{"formula": "O interstitial near the SiO2/4H-SiC(11-20) interface", "case": "1.7 Å into the 4H-SiC from interface 2, bonded to 3 Si at charge +2, bonded to 1 C + 1 Si at charge -2", "xc": "r²SCAN", "remark": "one site in one model; includes a wider rearrangement of the stack; the defect moves or rebonds away from this site; not converged with the cell's size; the same calculation in HSE06 missed its lab check", "ε(+2/0) − E_VBM, 4H-SiC [eV]": 0.58}
{"formula": "an O vacancy with added 2 H near the interface of Al2O3 on 4H-SiC(0001)", "case": "0.8 Å into the amorphous Al2O3 from interface 1, the Si face, (0001), of 4H-SiC against Al2O3", "xc": "HSE06", "remark": "one site in one model; one charge is only metastable; the passivant doesn't stay bonded at the defect; this method missed its lab check", "ε(+4/+2) − E_VBM, 4H-SiC [eV]": -0.04, "ε(+3/+2) − E_VBM, 4H-SiC [eV]": -0.87}